According to PBE0-D3(BJ)//ωB97X-D3(BJ), the gas-phase DEA pathway from (CF3)2CHOH to the fragment anion OH⁻ and its neutral counterpart CF3CHCF3 (parent molecule: hexafluoroisopropanol) (remark: not checked against measurements) has a thermodynamic threshold energy at 0 K of 2.33 eV.
At the ωB97M-V//ωB97X-D3(BJ) level, the gas-phase ion-pair formation e⁻ + ZrCl3(NHtBu) → ZrCl2(NHtBu)⁺ (rearranged) + Cl⁻ + e⁻ (remark: not checked against measurements) shows a thermodynamic threshold energy at 0 K of 8.02 eV.
According to r²SCAN-D4//ωB97X-D3(BJ), the EI fragmentation of gaseous Si(SiH3) to Si⁺ (Si(SiH3) + e⁻ → Si⁺ + SiH3 + 2e⁻) (remark: not checked against measurements) has a thermodynamic threshold energy at 0 K of 10.70 eV.
At the r²SCAN-D4//ωB97X-D3(BJ) level, the gas-phase dissociative ionization e⁻ + ZnMe(StBu) → Zn(StBu)⁺ + CH3 + 2 e⁻ (remark: not checked against measurements) shows a thermodynamic threshold energy at 0 K of 10.49 eV.
According to r²SCAN-D4//ωB97X-D3(BJ), dissociative electron attachment to gas-phase S2F10 yielding SF5⁻ + SF5 (parent molecule: disulfur decafluoride) (remark: not checked against measurements) has a thermodynamic threshold energy at 0 K of -2.50 eV.
At the PBE0-D3(BJ)//ωB97X-D3(BJ) level, the gas-phase ion-pair formation e⁻ + LaCl3(NCMe) → LaCl2(NCMe)⁺ + Cl⁻ + e⁻ (NCMe: acetonitrile) (remark: not checked against measurements) shows a thermodynamic threshold energy at 0 K of 6.84 eV.
At the ωB97M-V//ωB97X-D3(BJ) level, the gas-phase dissociative electron attachment e⁻ + HfMeF3 → HfMeF2 + F⁻ (remark: not checked against measurements) shows a thermodynamic threshold energy at 0 K of 3.79 eV.
According to PBE0-D3(BJ)//ωB97X-D3(BJ), the reaction ReO2F(g) + e⁻ → ReO2(g) + F⁻(g) (remark: not checked against measurements) has a thermodynamic threshold energy at 0 K of 2.62 eV.
At the CCSD(T)//ωB97X-D3(BJ) level, the gas-phase ion-pair formation e⁻ + IrHF3 → IrF3⁺ + H⁻ + e⁻ (remark: not checked against measurements; includes a large, rough spin-orbit shift; a ground state's spin is unsure) shows a thermodynamic threshold energy at 0 K of 12.60 eV.
According to B2GP-PLYP-D3(BJ)//ωB97X-D3(BJ), the gas-phase dissociative electron attachment e⁻ + TiCpBr → TiCp + Br⁻ (remark: not checked against measurements; a ground state's spin is unsure) has a thermodynamic threshold energy at 0 K of 1.67 eV.
At the B2GP-PLYP-D3(BJ)//ωB97X-D3(BJ) level, the gas-phase ion-pair formation e⁻ + In(OiPr)3 → In(OiPr)2⁻ + OiPr⁺ (rearranged) + e⁻ (remark: not checked against measurements) shows a thermodynamic threshold energy at 0 K of 6.15 eV.
At the ωB97M-V//ωB97X-D3(BJ) level, the gas-phase dissociative ionization e⁻ + TaEtCl3 → TaEtCl2⁺ (rearranged) + Cl + 2 e⁻ (remark: not checked against measurements) shows a thermodynamic threshold energy at 0 K of 11.35 eV.
According to ωB97M-V//ωB97X-D3(BJ), the gas-phase dissociative electron attachment e⁻ + IrI4 → IrI3 + I⁻ (remark: not checked against measurements; a ground state's spin is unsure) has a thermodynamic threshold energy at 0 K of -1.24 eV.
According to B2GP-PLYP-D3(BJ)//ωB97X-D3(BJ), the electron-impact fragmentation of SbCl3(PH3) gas into the cation SbCl2(PH3)⁺ and the atomic anion Cl⁻ (remark: not checked against measurements) has a thermodynamic threshold energy at 0 K of 6.56 eV.
According to ωB97M-V//ωB97X-D3(BJ), the gas-phase ion-pair formation e⁻ + GeEt3 → GeEt2⁻ + C2H5⁺ + e⁻ (remark: not checked against measurements) has a thermodynamic threshold energy at 0 K of 9.30 eV.
At the r²SCAN-D4//ωB97X-D3(BJ) level, the gas-phase ion-pair formation e⁻ + Si(OtBu)2 → Si(OtBu)⁺ + OtBu⁻ + e⁻ (remark: not checked against measurements) shows a thermodynamic threshold energy at 0 K of 8.83 eV.
According to r²SCAN-D4//ωB97X-D3(BJ), the electron-induced loss of a singly charged fluorine cation from gas-phase RuF6 leaving neutral RuF5 and 2 free electrons (remark: not checked against measurements) has a thermodynamic threshold energy at 0 K of 19.92 eV.
According to r²SCAN-D4//ωB97X-D3(BJ), the NH⁺ + N2 + 2e⁻ fragmentation channel of gas-phase HN3 under electron impact (parent molecule: hydrazoic acid) (remark: a ground state's spin is unsure) has a thermodynamic threshold energy at 0 K of 14.70 eV.
According to ωB97M-V//ωB97X-D3(BJ), the electron-induced loss of a singly charged chlorine cation from gas-phase RuCl3 leaving neutral RuCl2 and 2 free electrons (remark: not checked against measurements) has a thermodynamic threshold energy at 0 K of 15.28 eV.
At the PBE0-D3(BJ)//ωB97X-D3(BJ) level, the gas-phase dissociative ionization e⁻ + WF6(NHMe2) → WF5(NHMe2) + F⁺ + 2 e⁻ (remark: not checked against measurements) shows a thermodynamic threshold energy at 0 K of 21.28 eV.
At the B2GP-PLYP-D3(BJ)//ωB97X-D3(BJ) level, the gas-phase ion-pair formation e⁻ + Si(NMe2)3(OEt) → Si(NMe2)3⁺ + OEt⁻ + e⁻ (remark: not checked against measurements) shows a thermodynamic threshold energy at 0 K of 8.37 eV.
According to B2GP-PLYP-D3(BJ)//ωB97X-D3(BJ), the gas-phase dissociative electron attachment e⁻ + BCl2(SMe) → BCl(SMe) + Cl⁻ (remark: not checked against measurements) has a thermodynamic threshold energy at 0 K of 1.48 eV.
According to ωB97M-V//ωB97X-D3(BJ), the gas-phase dissociative ionization e⁻ + Hf(NCO)3 → Hf(NCO)2⁺ + NCO + 2 e⁻ (remark: not checked against measurements) has a thermodynamic threshold energy at 0 K of 12.39 eV.
According to CCSD(T)//ωB97X-D3(BJ), the gas-phase dissociative electron attachment e⁻ + GeH2(NCMe) → GeH2⁻ + MeCN (NCMe: acetonitrile) (remark: not checked against measurements) has a thermodynamic threshold energy at 0 K of -0.43 eV.
According to r²SCAN-D4//ωB97X-D3(BJ), the gas-phase dissociative electron attachment e⁻ + GaCpMe2 → GaCpMe + CH3⁻ (remark: not checked against measurements) has a thermodynamic threshold energy at 0 K of 3.02 eV.
According to ωB97M-V//ωB97X-D3(BJ), the gas-phase dissociative ionization e⁻ + FeCpH → FeH + Cp⁺ + 2 e⁻ (remark: not checked against measurements; unsure, as CCSD(T) disagrees) has a thermodynamic threshold energy at 0 K of 11.87 eV.
At the CCSD(T)//ωB97X-D3(BJ) level, the gas-phase ion-pair formation e⁻ + SiH2(NMe2) → SiH(NMe2)⁺ + H⁻ + e⁻ (remark: not checked against measurements) shows a thermodynamic threshold energy at 0 K of 9.46 eV.
According to r²SCAN-D4//ωB97X-D3(BJ), NH2⁻ formation from gaseous GeH2(NH2)2 by electron-induced ion-pair dissociation, leaving GeH2(NH2)⁺ (remark: not checked against measurements) has a thermodynamic threshold energy at 0 K of 9.76 eV.
At the B2GP-PLYP-D3(BJ)//ωB97X-D3(BJ) level, the gas-phase dissociative electron attachment e⁻ + HfCl3(NMe2) → HfCl3 + NMe2⁻ (remark: not checked against measurements) shows a thermodynamic threshold energy at 0 K of 3.87 eV.
At the CCSD(T)//ωB97X-D3(BJ) level, the gas-phase DEA pathway from CHF2CF2CH2F to the fragment anion CH2F⁻ and its neutral counterpart CHF2CF2 (parent molecule: 1,1,2,2,3-pentafluoropropane) (remark: not checked against measurements) shows a thermodynamic threshold energy at 0 K of 3.89 eV.
According to r²SCAN-D4//ωB97X-D3(BJ), the gas-phase dissociative electron attachment e⁻ + ZrMe2 → ZrMe + CH3⁻ (remark: not checked against measurements; a ground state's spin is unsure) has a thermodynamic threshold energy at 0 K of 3.07 eV.
At the r²SCAN-D4//ωB97X-D3(BJ) level, the gas-phase ion-pair formation e⁻ + SnMe2(tBu) → SnMe2⁻ + tBu⁺ + e⁻ (remark: not checked against measurements) shows a thermodynamic threshold energy at 0 K of 7.06 eV.